Computed values

When a (110) film of YPd2Sn (about 7 Å thick) is calculated with HSE06 hybrid DFT, the work function Φ is 3.56 eV.
When Zn substituting for Cd (ZnCd) (next to 3 S and 3 Se) in monoclinic PbCd4S3Se2 (space group C2/m) (on 1 of 12 sublattice sites) is calculated with DFT-LDA (remark: doubtful: it includes the strain energy of another functional's geometry), the energy of substitution is 0.16 eV.